First-principles data

Q: What does DFT-r2SCAN give for cubic Ta₂MoPd [Fm-3m]?
A: The average volume per atom is 16.6 A^3/atom.

Q: What does HSE06+D3(BJ) give for hexagonal titanium diselenide [P6₃mc]?
A: The electronic density of states near the Fermi level (within about 0.2 eV) is 0.193 states/eV per atom.

Q: What does PET-OMat-S (machine-learned potential) give for monoclinic InGaAl₄P₂Sb₄ [Cm]?
A: The E_form is -0.23 eV/atom.

Task: estimate the optB86b-vdW result for Sr2LaTaSe6 [R-3] (remark: doubtful: it includes the strain energy of another functional's geometry).
Answer: E_form -1.49 eV/atom

Q: What does DFT-PBEsol give for tetragonal Ta₈Ga [I4/mmm]?
A: The softest optical mode frequency at q = 0 (negative if unstable) is 65.94 cm^-1.

Q: What does DFT (LDA) give for Cu2ZnPbS4 [I-42m]?
A: The electronic density of states near the Fermi level (within about 0.2 eV) is 0.289 states/eV per atom.

Q: What does DFT-r2SCAN give for monoclinic strontium gallate [P2₁] (in the unit cell of SrAl₂O₄) (remark: without LO-TO splitting)?
A: The highest-frequency Γ mode without LO–TO splitting is 830 cm^-1.

Q: What does evGW0@r²SCAN give for triclinic RbLi₂BiBr₃Cl₃ [P1] (-1% biaxial strain parallel to (100))?
A: The calculated band gap E_g is 5.96 eV.

Q: What does DFT-PBEsol give for trigonal RbNaZn₂P₂ [P-3m1] (remark: doubtful)?
A: The ε_∞ (isotropic average) is 8.607 and the static refractive index n(0) averaged over directions is 2.934.

Q: What does HSEsol give for rhombohedral ZrSH₂ [R3m]?
A: The calculated band gap E_g is 0.64 eV.

Q: What does DFT-HSE06 give for cubic Mg₂Sc₆O [Fm-3m]?
A: The ν_H is 0.213, the longitudinal sound speed in the polycrystalline material is 6.554 km/s, the aggregate shear-wave velocity V_S is 3.955 km/s and the Debye temperature Θ_D from the average sound velocity is 472.2 K.

Task: estimate the HISS+SOC result for tetragonal Na₂HgSiS₄ [I-42m].
Answer: calculated min. direct gap 3.474 eV and directionally averaged hole effective mass (harmonic mean) 1.248 mₑ